[DFT-PBEsol] C, sheet, +2% biaxial strain in its plane: work function = 4.47 eV
[optB86b-vdW] Mo2SeTe3, 2D slab (remark: doubtful): work function = 4.59 eV
[DFT-PBEsol] MoVS4, 2D slab: work function = 5.97 eV
[DFT (r2SCAN)] VS2, 2D slab, biaxial strain ε∥ = +0.8% (remark: doubtful: a missing or small moment may come from starting with too little spin, or none): work function = 5.63 eV
[DFT-PBEsol] TiPbSe2Te2, 2D slab, cell parameters taken from TiSnSe2Te2 (remark: doubtful): work function = 4.99 eV
[DFT-PBE] Ni2SeTe, 2D slab (remark: doubtful): work function = 4.94 eV
[rSCAN] NbTeSe, 2D slab (remark: doubtful): work function = 5.47 eV
[HSE03] Sn4Se3STe4, 2D slab (remark: doubtful: the step to a band edge, which was taken from another method's bands, may not hold here): work function = 5.66 eV
[RPBE] VSn3S8, 2D slab (remark: doubtful: a missing or small moment may come from starting with too little spin, or none): work function = 5.90 eV
[DFT (r2SCAN)] VSnSe4, 2D slab, biaxial strain ε∥ = +1.6%: work function = 5.85 eV
[AM05] VSeTe, 2D slab, biaxial strain ε∥ = -1%: work function = 5.08 eV
[DFT-PBEsol] MoReS2Se2, sheet, +4.5% uniaxial strain in its plane, at right angles to a shortest lattice vector, other dimensions held (remark: doubtful): work function = 4.84 eV
[PBE+U] FeCoO4, 2D slab, biaxial strain ε∥ = +1% (remark: doubtful): work function = 7.00 eV
[DFT (LDA)] GeSe2, 2D slab: work function = 5.68 eV
[WC] TaS2, 2D slab: work function = 5.19 eV
[DFT-PBEsol] W4Te3S5, 2D slab, biaxial strain ε∥ = +0.75% (remark: doubtful): work function = 5.15 eV
[DFT-PBEsol] ZrSeTe, 2D slab, biaxial strain ε∥ = +3% (remark: doubtful): work function = 4.92 eV
[DFT (r2SCAN)] TaIrTe4, sheet, +1% biaxial strain in its plane: work function = 4.58 eV
[hybrid DFT (HSE06)] SiTe2, 2D slab (remark: doubtful: this k-mesh is coarse for a metal): work function = 4.93 eV
[DFT-PBE] WMo2ReTe8, 2D slab: work function = 4.08 eV
[DFT-PBEsol] SnZrSe2Te2, sheet (remark: doubtful): work function = 5.57 eV
[WC] FeCl2, 2D slab: work function = 5.37 eV
[DFT (r2SCAN)] SnGeBi4Se8, 2D slab, biaxial strain ε∥ = +2.4% (remark: doubtful: the k-mesh, or the interpolation on it, may be too coarse): work function = 5.85 eV
[DFT-PBEsol] LuNbS6, 2D slab, +1.5% in-plane uniaxial strain perpendicular to the shortest lattice vector: work function = 5.86 eV
[DFT-PBEsol] HfSnSe4, sheet: work function = 5.81 eV
[DFT (r2SCAN)] CrTe2, sheet (remark: not the ground state): work function = 5.43 eV
[DFT-PBE] LiFeI4, 2D slab: work function = 5.47 eV
[hybrid DFT (HSE06)] HfSnTe4, 2D slab (remark: doubtful: this k-mesh is coarse for a metal): work function = 5.37 eV
[DFT-PBE] NbMoTe4, 2D slab: work function = 4.96 eV
[DFT-PBE] TiSSe, 2D slab: work function = 5.44 eV
[DFT (LDA)] FeS, 2D slab, -1.5% in-plane uniaxial strain perpendicular to the shortest lattice vector: work function = 5.04 eV
[DFT-PBE] GaSbSeTe2, 2D slab (remark: doubtful): work function = 5.21 eV